Computed values

Crystal & Symmetry & System & Functional & Remark & Hole mass (harmonic mean over directions) [m_e] \\
\hline
Ag1 Cs1 O1 & I4/mmm, #139 & - & PBE+D4 & doubtful & 2.736 \\
rhombohedral BaTiO$_3$ & - & +3% biaxial strain parallel to (0001) & PBE & doubtful: the result may have an error that comes from the set-up or the analysis & 1.411 \\